α-quartz SiO2(0001) with 9.7 geminal silanols per nm², ordered monolayer of the aminosilane C8H21NSi (O-H* + R-SiMe2(NMe2) → O-SiMe2R* + HNMe2, R = butyl), 1.95 molecules per nm², 2 per cell by optB88-vdW on rev-vdW-DF2 geometries (remark: this kind of calculation missed its lab check; such changes were mostly too negative) -> Φ_coated − Φ_uncoated (step in E_vac at zero band bending) -0.85 eV
hydroxylated (0001) surface of α-Al2O3 with a bridging OH coverage of 15.3 per nm², ordered monolayer of the silanetriol C2H8O3Si (O-H* + R-Si(OH)3 → O-Si(OH)2R* + H2O, R = ethyl), molecular coverage 3.41 nm⁻², 2 per periodic cell by rev-vdW-DF2 (remark: this kind of calculation missed its lab check; such changes were mostly too negative; the silanes aren't cross-linked) -> Φ_coated − Φ_uncoated (step in E_vac at zero band bending) 1.42 eV
bare TiN(100), ordered monolayer of the amine C6H7N (R-NH2 → RNH2*, R = phenyl), 3.2 molecules per nm², 2 per cell by BEEF-vdW on rev-vdW-DF2 geometries (remark: this kind of calculation missed its lab check; such changes were mostly too negative) -> ΔWF upon coating -0.80 eV
bare monoclinic WO3(001), ordered monolayer of the sulfonic acid C4H10O3S (R-SO3H → RSO3* + H*, R = butyl, H* on a surface anion), 3.69 molecules per nm², 2 per cell by r2SCAN+rVV10 on rev-vdW-DF2 geometries (remark: this kind of calculation missed its lab check; such changes were mostly too negative; protons moved, so the layer isn't quite the equation's product) -> Φ_coated − Φ_uncoated (step in E_vac at zero band bending) -0.97 eV
bare monoclinic HfO2(001) substrate, ordered monolayer of the phosphonic acid C2H7O3P (R-PO(OH)2 → RPO3H* + H*, R = ethyl, H* on a surface anion), molecular coverage 2.53 nm⁻², 2 per periodic cell by rev-vdW-DF2 (remark: this kind of calculation missed its lab check; such changes were mostly too negative; protons moved, so the layer isn't quite the equation's product; includes a rearrangement of the surface) -> Φ_coated − Φ_uncoated (step in E_vac at zero band bending) -2.21 eV
bare Cu2O(111), ordered monolayer of the sulfonic acid C6H6O3S (R-SO3H → RSO3* + H*, R = phenyl, H* on a surface anion), 4.84 molecules per nm², 3 per cell by rev-vdW-DF2 (remark: this kind of calculation missed its lab check; such changes were mostly too negative; a non-stoichiometric surface may be more stable; not every molecule is bonded to the surface; protons moved, so the layer isn't quite the equation's product; includes a rearrangement of the surface) -> Φ_coated − Φ_uncoated (step in E_vac at zero band bending) -2.10 eV
adsorbate-free Rh(111) surface, ordered monolayer of the thiol C12H26S (R-SH → RS* + ½ H2, R = dodecyl), molecular coverage 4.02 nm⁻², 1 per periodic cell by rev-vdW-DF2 (remark: this kind of calculation missed its lab check; such changes were mostly too negative) -> ΔWF upon coating -1.62 eV
Si(111), with one H on each top Si atom, ordered monolayer of the alkene C14H28 (Si-H* + R-CH=CH2 → Si-CH2CH2R*, R = dodecyl), 3.13 molecules per nm², 2 per cell by BEEF-vdW on rev-vdW-DF2 geometries (remark: this kind of calculation missed its lab check; such changes were mostly too negative) -> Φ_coated − Φ_uncoated (step in E_vac at zero band bending) -0.67 eV
adsorbate-free Ru(0001) surface, ordered monolayer of the thiol C10H5F17S (R-SH → RS* + ½ H2, R = 1H,1H,2H,2H-perfluorodecyl), molecular coverage 3.17 nm⁻², 2 per periodic cell by BEEF-vdW on rev-vdW-DF2 geometries (remark: this kind of calculation missed its lab check; such changes were mostly too negative) -> ΔWF upon coating -0.20 eV
adsorbate-free Cu(111) surface, ordered monolayer of the alkyne C12H5F17 (R-C≡CH → RCC* + ½ H2, R = 1H,1H,2H,2H-perfluorodecyl), molecular coverage 2.6 nm⁻², 1 per periodic cell by r2SCAN+rVV10 on rev-vdW-DF2 geometries (remark: this kind of calculation missed its lab check; such changes were mostly too negative) -> ΔWF upon coating -0.21 eV
adsorbate-free W(110) surface, ordered monolayer of the alcohol C18H38O (R-OH → RO* + ½ H2, R = octadecyl), molecular coverage 4.04 nm⁻², 2 per periodic cell by BEEF-vdW on rev-vdW-DF2 geometries (remark: this kind of calculation missed its lab check; such changes were mostly too negative) -> ΔWF upon coating -2.10 eV
bare (101)-oriented anatase TiO2 substrate, ordered monolayer of the alcohol C8H18O (R-OH → RO* + H*, R = octyl, H* on a surface anion), molecular coverage 2.58 nm⁻², 1 per periodic cell by BEEF-vdW on rev-vdW-DF2 geometries (remark: this kind of calculation missed its lab check; such changes were mostly too negative; protons moved, so the layer isn't quite the equation's product) -> Φ_coated − Φ_uncoated (step in E_vac at zero band bending) -1.33 eV
adsorbate-free Mo(110) surface, ordered monolayer of the thiol C12H26S (R-SH → RS* + ½ H2, R = dodecyl), molecular coverage 4.09 nm⁻², 2 per periodic cell by optB88-vdW on rev-vdW-DF2 geometries (remark: this kind of calculation missed its lab check; such changes were mostly too negative; noisy by about 0.05 eV) -> ΔWF upon coating -1.90 eV
adsorbate-free Co(0001) surface, ordered monolayer of the carboxylic acid C12H24O2 (R-COOH → RCOO* + ½ H2, R = undecyl), molecular coverage 3.81 nm⁻², 1 per periodic cell by rev-vdW-DF2 (remark: this kind of calculation missed its lab check; such changes were mostly too negative) -> ΔWF upon coating -1.31 eV
bare wurtzite ZnO(10-10), ordered monolayer of the thiol C4H10S (R-SH → RS* + H*, R = butyl, H* on a surface anion), molecular coverage 4.47 nm⁻², 3 per periodic cell by BEEF-vdW on rev-vdW-DF2 geometries (remark: this kind of calculation missed its lab check; such changes were mostly too negative) -> Φ_coated − Φ_uncoated (step in E_vac at zero band bending) -0.58 eV
adsorbate-free Au(111) surface, ordered monolayer of the thiol C12H26S (R-SH → RS* + ½ H2, R = dodecyl), molecular coverage 5.49 nm⁻², 2 per periodic cell by rev-vdW-DF2 (remark: this kind of calculation missed its lab check; without the metal adatoms that real thiolates bind; such changes were mostly too negative; without the herringbone reconstruction) -> ΔWF upon coating -1.14 eV